DFT results

rev-vdW-DF2 gives NH2NH adsorbed on Rh(111) precovered with 1.9 acac per nm² (1.57 nm² cell, acac: acetylacetonate) (remark: this method missed its lab check on clean surfaces; the clean surface's cell may differ in width) a change in adsorption energy from the clean surface (positive if weaker) of -0.06 eV.